DFT results

orthorhombic CuRh5Y6 [Cmmm, no. 65] by r²SCAN → real part of the dielectric function at 633 nm -5.2, imaginary dielectric function ε2(633 nm) 9.8
tetragonal Ga5RuSc [P4/mmm, no. 123] by r²SCAN → real part of the dielectric function at 633 nm 0.05, imaginary dielectric function ε2(633 nm) 17